Calculated properties

The complex formed by an Al vacancy and O-site F in alpha-aluminum(III) oxide in No. 167 (charge 0, spin 1, about C1 symmetry, nucleus: Al with 6 O at 1.84 to 2.00 Å, 1.87 Å from the atom with the most spin) was studied in PBEsol on HSE06 geometries, where its quadrupole coupling eQVzz/h of ²⁷Al equals -1.94 MHz and its net spin on the atom (in its Voronoi cell) equals -0.003 electrons. Within DD-PBE0 on HSE06 geometries, Al-site Ge in AlN (aluminium nitride) (charge 0, spin 1/2, about Cs symmetry, nucleus: Al with 4 N at 1.89 to 1.90 Å, 5.2 Å from the atom with the most spin) (remark: this charge is never the stable one) is found to have a quadrupole coupling eQVzz/h of ²⁷Al of 1.73 MHz and a net spin on the atom (in its Voronoi cell) of 0.003 electrons.